crystal; system; theory; remark; result
cyclo-CH2CH2CH2CH2CH2CH/TiN(100) (N/Ti termination); -; rev-vdW-DF2; -; "Bader charge on the adsorbate (net) -0.53 e; work function change upon adsorption at one adsorbate per 1.07 nm² 0.29 eV; harmonic ν_max of the adsorbate 2959 cm-1"
bare Ru(0001); "surface Ru atom (bonded to 9 Ru, and to O of the adsorbate; level with the adsorbate-free surface's top heavy atom) beside reacted MeCHO (split into C2H3O (on Ru) and H (on Ru)), coverage 0.99 per nm²"; RPBE ΔSCF on r²SCAN+rVV10 geometries; other products may be lower; "Ru 3d5/2 core-level binding energy relative to EF (calibrated against one experimental peak) 279.85 eV; Ru 3d5/2 BE shift from the substrate signal -0.15 eV"